Computed values

| formula | space group | system | functional | remark | result | measured |
|---|---|---|---|---|---|---|
| Zr3GaC2 | P63/mmc | - | DFT (r2SCAN) | - | lowest plasmon frequency 17.30 eV; energy width ΔE of the hyperbolic window 0.00 eV | - |
| Ag₂HfF₆ | P6̄2m | Nb_Hf, in the growth that favours it most | r2SCAN with HSE06 band edges | further charges may be stable | formation energy (charge +1, Fermi level at VBM) -1.04 eV; formation energy (charge 0, Fermi level at VBM) 2.43 eV; formation energy (charge -1, Fermi level at VBM) 7.57 eV | - |
| A15 V₃Sn | - | - | r2SCAN0 | - | ΔEf -0.66 eV atom⁻¹ | formation enthalpy = -66.9 kJ/mol (cubic, 298 K) |
| Na₆MnO₄ | P6₃mc | - | r2SCAN + spin-orbit coupling | - | orbital moment of Mn for c-axis magnetisation 0.002 μB; orbital moment of Mn for a-axis magnetisation 0.002 μB | - |
| BaLa₃Ti₄O₁₂ | P1 | - | r2SCAN+U | - | first-neighbor distance r(Ti–O) 1.95 Å; first-neighbor distance r(La–O) 2.44 Å; first-neighbor distance r(Ba–O) 2.63 Å | - |
| LaAgSb₂ | P4/nmm | - | revTPSS | - | ΔEf -0.81 eV atom⁻¹ | - |
| Fe₃Pt₂ | Fdd2 | - | r2SCAN + spin-orbit coupling | - | magnetocrystalline anisotropy constant 0.25 MJ/m³; magnetocrystalline energy 0.035 meV per magnetic atom | - |
| Ca2Rh4IrB4 | Fmmm | - | DFT (r2SCAN) | - | Ir NQCC (absolute value) 507 MHz; highest nuclear quadrupole resonance frequency of iridium 258 MHz; principal component of the electric field gradient at the boron site 0.85 ×10²¹ V/m² | - |
| cubic RuGe(100) covered by tetragonal NbAs(001) | - | - | r2SCAN+rVV10 | - | interfacial dipole -0.24 eV | - |
| Be(0001) deposited on KBr(110) | - | - | r2SCAN+rVV10 | - | metal–substrate distance 2.85 Å | - |
| V₃NiAu | I4mm | - | DFT (r2SCAN) | The state that began with all its spins parallel has lost its moments, and lies 14 meV per spin above this order in r2SCAN, which is far less than parallel spins do in the model. So its spins don't follow the model, and none of these values can be relied on | antiferromagnetic-to-paramagnetic transition temperature 250 K; TMF 462 K; Curie–Weiss temperature -309 K; maximum magnon velocity 59 km/s | - |
| CeCuSn | P6₃/mmc | - | DFT (r2SCAN) | - | interband ε2 averaged over 800–2500 nm 26 | - |
| Sr₂CuAu | P2₁/m | 197Au Mössbauer spectrum | DFT (r2SCAN) | - | quadrupole splitting (QS) at the Au site 1.74 mm/s; principal component of the electric field gradient at the gold site 15.1 ×10²¹ V/m²; EFG asymmetry (Au) 0.74 | - |
| MnZn₂ | P6̄2m | - | r2SCAN + spin-orbit coupling | - | magnetocrystalline anisotropy constant -0.65 MJ/m³; magnetocrystalline energy -0.17 meV per magnetic atom | - |
| CeCdSn₂ | P4/mmm | - | DFT (r2SCAN) | - | a* -2 | - |
| Ba₆IrPt₂Au | R3 | - | DFT (r2SCAN) | - | principal component of the electric field gradient at the iridium site -4.51 ×10²¹ V/m²; EFG asymmetry (Ir) 0.00; Ir NQCC (absolute value) 89.0 MHz; highest nuclear quadrupole resonance frequency of iridium 44.5 MHz; principal component of the electric field gradient at the gold site -8.05 ×10²¹ V/m²; EFG asymmetry (Au) 0.00 | - |